## monoclinic IrTi3Si4 (space group Pm), Ge-for-Si substitution (site 1 of 4), sublattice concentration 1/16
PET-OMat-S (machine-learned potential) results
substitutional energy: 0.48 eV